| Compound | Symmetry | Theory | Calculated density [g/cm^3] | Decomposition energy (negative if stable) [meV per atom] | Cohesive energy (E_coh) [eV atom⁻¹] | Electronic DOS g(E_F) [per eV per atom] |
|---|---|---|---|---|---|---|
| Y3Fe2Si3 | Cmcm | r²SCAN | 5.09 | 39 | 5.10 | 0.38 |